Q: What does HISS give for Cd2HgS2Te in Imm2?
A: The minimum optical phonon frequency ω_min at the Γ point (imaginary modes negative) is 36.11 cm^-1.

Task: estimate the MACE-MPA-0 (machine-learned potential) result for BaSrScAsO6 in F-43m.
Answer: minimum optical phonon frequency ω_min at the Γ point (imaginary modes negative) 101.1 cm^-1

Q: What does vdW-DF2 give for LaIr2P2 in I4/mmm (under an applied pressure of 6 GPa)?
A: The DOS near EF (about ±0.2 eV) is 0.575 states/eV per atom.

Task: estimate the PET-OMat-S (machine-learned potential) result for Ga3B4Sb7 in R3m.
Answer: elastic stiffness c44 30.83 GPa, Poisson's ratio νH in the Hill approximation 0.268, calculated Vickers hardness (empirical relation) 5.347 GPa, speed of sound (longitudinal, polycrystalline) 4.424 km s⁻¹, shear sound speed (polycrystalline) 2.490 km s⁻¹ and θD from elastic constants 290.3 K

Task: estimate the HSE06 result for RhAg3Zn4 in P4/mmm.
Answer: calculated band gap Eg 0.00 eV

Task: estimate the GAM result for ZrMo3C4 in I4/mmm (on the lattice of ZrTa3C4).
Answer: calculated band gap Eg 0.00 eV

Task: estimate the LDA (VWN) result for CaInSCl in R3m.
Answer: calculated smallest valence-to-conduction band gap at the same k-point 2.614 eV

Q: What does r2SCAN give for PbZrO3 in P21/m (under an applied pressure of 16 GPa)?
A: The distance from zirconium to the furthest atom in its first coordination sphere is 2.242 Å and the volumetric strain is -10.69 %.

Task: estimate the r2SCAN+rVV10 result for InAsO4 in I41/a.
Answer: conduction-band effective mass 0.23 m_e

Task: estimate the HSE06+D3(BJ) result for C2F6O3 in P-1 (under an applied pressure of 3 GPa).
Answer: calculated smallest valence-to-conduction band gap at the same k-point 7.887 eV

Task: estimate the PBEsol result for Mg2Er in I41/amd.
Answer: a-axis lattice constant 6.045 Å, unit cell dimension c 8.547 Å, density ρ 4.591 g/cc, mean nearest-neighbour distance 3.196 Å and average bond length from Er to its 16 closest atoms 3.583 Å

Task: estimate the optB86b-vdW result for PtFe2Ni in R-3m.
Answer: DOS near EF (about ±0.2 eV) 0.979 states/eV per atom, ⟨vF⟩ 3.265 10⁵ m/s, spin polarization ratio near the Fermi energy -64.41 % and highest spin magnetic moment among all atomic sites 2.718 Bohr magnetons

Task: estimate the r2SCAN result for Sr2C3 in Pnnm.
Answer: V/N 20.1 Å³/atom

Q: What does PBEsol give for BeZn3Se4 in P-4m2?
A: The V/N is 20.9 Å³/atom.

Task: estimate the r2SCAN result for ordered InSb0.75P0.25 in Cm.
Answer: highest phonon frequency at q = 0 for the cell used in the calculation 282.5 cm^-1 and ΔH_mix relative to InSb (P63mc) and InP (P63mc) 40.45 meV atom⁻¹

Q: What does OFR2 give for ordered ZrSSe0.5Te0.5 in P3m1 ((0001) biaxial strain, ε∥ = +1.5%, ε⊥ = 0)?
A: The DOS near EF (about ±0.2 eV) is 0.247 states/eV per atom.